substitutional Mg at the Ni site of the Σ5 (310)[001] symmetric tilt grain boundary in CsCl-type NiAl, solute on the roomiest Ni site, 0.78 nm² of boundary per solute atom / r2SCAN (remark: not checked against measurements) / segregation energy from a substitutional site in bulk NiAl (negative if bound): -1.05 eV